Computed values

InGa₆P₃As₄ (space group P1, no. 1), neutral Ga vacancy (site 3 of 6), calculated in a cell of 28 atoms by optB88-vdW → computed widest gap in the density of states around EF 0.551 eV, computed HOMO-LUMO gap 0.000 eV
TiN₃Cl₃ (space group P1̄, no. 2), O substituting for Cl (site 3 of 3), 16.7% O substitution by r²SCAN+D3(BJ) → cell length a 5.765 Å, mean distance between the dopant and the closest atom 1.782 Å, change in cell volume per atom -4.057 %
Sc4InGeC2 (space group P-6m2), neutral C vacancy, 32-atom cell by DFT (r2SCAN) → density of electronic states g(E) within roughly 0.4 eV on either side of the Fermi level 0.385 states/eV per atom
Hf2Zr3Se7Te3 (space group Cm), sheet, 1 layer by DFT (r2SCAN) (remark: doubtful: it includes the strain energy of another functional's geometry) → heat of formation -1.4 eV/atom
MgCr₅Se₈ (magnesium chromium selenide) (space group I4̄m2, no. 119), vanadium substituting for Cr (4-fold site), on 1 of 10 sublattice sites by DFT (LDA) (remark: doubtful: the average over energy may be far from the value at the Fermi level itself, and can even change the other way) → density of electronic states g(E) within roughly 0.4 eV on either side of the Fermi level 0.336 states/eV per atom, spin polarization near the Fermi level 94.41 %
Ca-La-Sn compound Ca₃LaSn₁₂ (space group P4/mmm, no. 123), neutral Sn vacancy (site 1 of 5), calculated in a cell of 32 atoms by DFT (LDA) (remark: doubtful) → density of electronic states g(E) within roughly 0.4 eV on either side of the Fermi level 0.484 states/eV per atom
vanadyl phosphate (VPO₅), neutral vanadium vacancy in a sheet, calculated in a cell of 28 atoms by DFT (r2SCAN) (remark: doubtful) → electron affinity χ 7.7 eV
wolframite-type scandium niobate (010) surface (space group P2/c, no. 13), 5.7 Å thick by SevenNet-l3i5 (machine-learned potential) (remark: doubtful: the cells may differ in a second way, such as a distortion that only some of them made, so their differences needn't come from the stated change) → surface energy per unit area 0.7 J/m^2
Pt3NiCu4 (space group Amm2), neutral Cu vacancy (next to 7 Cu, 1 Ni and 4 Pt), 32-atom cell by DFT (r2SCAN) → average outward relaxation of the first-neighbor shell around the defect -0.023 Å, maximum host-atom displacement 0.044 Å
manganese monogermanide (MnGe) (space group P6/mmm, no. 191), (101̄0) surface, 11.6 Å thick by HISS (remark: doubtful: it includes the strain energy of another functional's geometry) → surface energy per unit area 0.5 J/m^2
Hf₂ZrNbS₈ (hafnium zirconium niobium sulfide) (space group P3̄m1, no. 164) by r²SCAN+SOC → density of electronic states g(E) within roughly 0.4 eV on either side of the Fermi level 0.217 states/eV per atom
moganite (SiO2) (space group C2/c), Li substituting for Si (site 2 of 2), 1 in 18 by DD-RSH-CAM (remark: doubtful) → computed widest gap in the density of states around EF 4.484 eV [experiment: undoped SiO2 (phase not stated): band gap = 9.0 eV (300 K)]
MgHgBeS₃ (magnesium mercury beryllium sulfide) (space group P3m1, no. 156), (112̄0) surface, 7.7 Å thick by MACE-MPA-0 (machine-learned potential) → surface energy per unit area 0.2 J/m^2
BaCaHf2O6 (space group Imm2), Cl substituting for O (site 2 of 3), 1 in 18 by SevenNet-0 (machine-learned potential) → substitution energy 3.6 eV
Mg6Ga2N (space group Fm-3m) by PET-OMAD-S (machine-learned potential) → volume 18 Å³ per atom
β′-Mg₉Si₅, Ru substituting for Si (site 1 of 3), on 1 of 10 sublattice sites by PBEsol+SOC → density of electronic states g(E) within roughly 0.4 eV on either side of the Fermi level 0.333 states/eV per atom
Mg₆Se₄TeS (space group Cm, no. 8) by hybrid DFT (HSE06) (remark: doubtful: it includes the strain energy of another functional's geometry) → alloy formation enthalpy from the P3m1 parent compounds Mg₃Se₂Te and Mg₃Se₂S 2.684 meV/atom
ordered Rb₀.₅Li₀.₅Cl (100) surface (space group P4/nmm, no. 129), 4.7 Å thick by WC → computed VBM–CBM gap 4.8 eV
MnFe2Si (space group Fm-3m), Mg substituting for Si, 1 in 8 by r²SCAN+rVV10 (remark: doubtful: it includes the strain energy of another functional's geometry) → substitution energy 4.1 eV
Ta₃Se₄ (tantalum selenide) (space group P6₃/m, no. 176), (0001) surface, 8.5 Å thick by DFT-PBEsol → surface energy per unit area 1.1 J/m^2
silver metaborate (AgBO₂) (space group C2/c, no. 15), (100) surface, 8.7 Å thick by HSE03 → computed minimum direct band gap 2.421 eV
SrZn₂F₆ (strontium zinc fluoride) (space group C2/m, no. 12), neutral Zn vacancy, calculated in a cell of 36 atoms by hybrid DFT (HSE06) (remark: doubtful) → M_tot per cell 2 Bohr magnetons
HfVO₄ (hafnium vanadium oxide) (space group P2₁/c, no. 14), (001) surface, 14.6 Å thick by DFT-PBEsol → total magnetic moment per atom 0.2 μB per atom
triiron aluminide (Fe₃Al), (101̄0) surface slab, t_film ≈ 9 Å, surface ∥ parent {10-10}_hex, Ru replacing the outermost Fe by DFT-PBEsol → total magnetic moment per atom 1.3 μB per atom
AgAlSnSe₄ (silver aluminum tin selenide) (space group Imma, no. 74) by DFT (r2SCAN) (remark: doubtful: the gap is so narrow that the bands may be inverted) → electron effective mass m* 0.10 mₑ
LaPtGeSi (space group P21/m), (010) surface, 13.0 Å film by DFT (r2SCAN) → density of electronic states g(E) within roughly 0.2 eV on either side of the Fermi level 0.413 states/eV per atom
MgCdZn₄O₆ (magnesium cadmium zinc oxide) (space group P3, no. 143), Al substituting for Zn (site 1 of 2), on 1 of 12 sublattice sites by r²SCAN+SOC → computed widest gap in the density of states around EF 1.406 eV, computed HOMO-LUMO gap 0.000 eV
HfSnS₂Te₂ (space group P3m1, no. 156), neutral S vacancy (next to 3 Hf), calculated in a cell of 24 atoms by r²SCAN+rVV10 → density of electronic states g(E) within roughly 0.4 eV on either side of the Fermi level 0.350 states/eV per atom
Sr-Mg-Ga-Sn compound Sr₄Mg₄Ga₃Sn (space group Pm, no. 6) by DFT (r2SCAN) → heat of formation -0.4 eV/atom
Pt₂B (platinum boride) (space group P6₃/mmc, no. 194), Ag substituting for Pt, on 1 of 16 sublattice sites by SCAN+rVV10 → density of electronic states g(E) within roughly 0.4 eV on either side of the Fermi level 0.444 states/eV per atom
ScGeSbTe₄ (space group Cm, no. 8) by sX-LDA → computed VBM–CBM gap 0.6 eV
Y-Cu compound YCu₄ (space group I4/mmm, no. 139) by r²SCAN+SOC → density of electronic states g(E) within roughly 0.4 eV on either side of the Fermi level 0.427 states/eV per atom